[r²SCAN+rVV10] (11-20)-oriented Ca5P3 surface [P63/mcm]: surface energy = 0.93 J/m2
[DFT-r2SCAN] Mn4Co [R-3m], (01-15) surface: surface energy = 1.80 J/m2